According to r2SCAN meta-GGA, CaAgCuCl4 (space group P21/c) has a crystallographic density Dx of 3.43 g/cm^3, an energy above the convex hull of competing phases of 46 meV per atom and a crystal binding energy relative to isolated atoms of 3.49 eV atom⁻¹.

At the HSE06 hybrid DFT level, NaTl3Lu2Mn2Sc2S10 (space group P3m1) shows a calculated Eg (direct) of 1.82 eV.

According to r2SCAN meta-GGA, CaY2Ag2O5 (space group P21/m) has a total magnetic moment per atom of 0.0 μ_B/atom.

According to r2SCAN meta-GGA, MgSe (magnesium selenide) (space group Fm-3m) has an optical dielectric constant calculated with r2SCAN of 3.86. Experimentally, MgSe (rock-salt, Fm-3m) has an electronic permittivity of 5.95.

At the HSE06 hybrid DFT level, ordered Ba₀.₅Sr₀.₅CaSi (space group Pmn2₁) shows a calculated Eg (direct) of 0.78 eV.

According to r2SCAN+rVV10, AgMn₂AlTe₄ (silver manganese aluminum telluride) (space group P-4m2) has an atomic volume of 28 Å³/atom.

According to r2SCAN+rVV10, HfCrNSe₂ (space group P2₁/m) has an atomic volume of 17 Å³/atom.

At the r2SCAN meta-GGA level, FeHf₂ZrN₅ (iron hafnium zirconium nitride) (space group P6₃/mmc) shows a highest magnetic moment on any atom of 3.01 μ_B, a spontaneous magnetization of 0.00 T, an unsigned degree of spin polarisation at EF of 0.00 % and an energetic preference for ferromagnetism over the lowest-lying alternative ordering of -391 meV per magnetic atom.

According to r2SCAN+rVV10, BiGeRuO₇ (space group P1) has a crystallographic density Dx of 6.36 g/cm^3, an energy above the convex hull of competing phases of 28 meV per atom, a crystal binding energy relative to isolated atoms of 4.62 eV atom⁻¹ and a D(EF) of 0.09 per eV per atom.

At the r2SCAN meta-GGA level, Zr₄C₃ (zirconium carbide) (space group R-3m) shows a crystallographic density Dx of 6.31 g/cm^3, an energy above the convex hull of competing phases of 98 meV per atom, a crystal binding energy relative to isolated atoms of 7.35 eV atom⁻¹ and a D(EF) of 0.34 per eV per atom.

At the r2SCAN meta-GGA level, SrNbWO₆ (strontium niobium tungsten oxide) (space group P4/mmm) shows a crystallographic density Dx of 6.35 g/cm^3, an energy above the convex hull of competing phases of 34 meV per atom, a crystal binding energy relative to isolated atoms of 6.54 eV atom⁻¹ and a D(EF) of 0.15 per eV per atom.

At the PBEsol+DMFT at 600 K with a fixed double counting, paramagnetic level, intermetallic CrRu₂Rh₂ (space group I4/mmm) shows a band gap of the paramagnetic state from DMFT of 0.0 eV, a DMFT mass enhancement of 1.69, a DMFT electronic specific heat coefficient per formula unit of 23.3 mJ/(mol K²), an equal-time local moment from DMFT of 2.53 μ_B and a DMFT local moment m_loc on long timescales of 1.35 μ_B.